Calculated properties

PET-OMat-S (machine-learned potential) predicts that Hf2Ni2BiSb (C2/m) (remark: doubtful: it includes the strain energy of another functional's geometry) has an energy of mixing from HfNiBi and HfNiSb in the Pmma structure of -3.247 meV/atom.